We ran TASK on V_Si near the interface of SiO2 on the polar faces of 4H-SiC (0.7 Å into the 4H-SiC from interface 1, the Si face, (0001), of 4H-SiC against SiO2, at a site bonded to 3 C + 1 O) (remark: one site in one model; shallow levels aren't counted; the defect moves or rebonds away from this site; includes a wider rearrangement of the stack) and found that its stable charge with the Fermi level at the VBM of 4H-SiC is 2 e and its stable charge with the Fermi level at the CBM of 4H-SiC is -3 e.